| Crystal | Symmetry | System | Theory | net magnetization [μ_B/atom] |
|---|---|---|---|---|
| MnZn2CoSe4 | P-42m | +1.5% uniaxial strain along [001] | HSE06 hybrid DFT | 1.0 |